With HSEsol, we obtain for a Sn substitutional on As (Sn_{As}) in wurtzite AlAs [#186] (1 in every 18 substituted) a calculated largest Eg near the Fermi energy of 1.380 eV, a calculated HOMO-LUMO gap of 0.160 eV and a max. atomic spin moment ms of 0.291 Bohr magnetons. When undoped AlAs (cubic, F-43m) is measured, the band gap is 2.16 eV (indirect). Calculations on the neutral N vacancy (V_{N}) (site 4 of 6) in ZnAl6SnN8 [#6] (simulation box of 32 atoms) with PBE+D3(BJ) yield a calculated largest Eg near the Fermi energy of 1.997 eV and a calculated HOMO-LUMO gap of 0.071 eV.